DFT results

- orthorhombic Ca2Ir2Si in No. 71: DFT (r2SCAN) density 8.26 g/cm³, energy above competing phases 63 meV/atom, cohesive energy 5.36 eV/atom, states at Fermi level 0.50 per eV per atom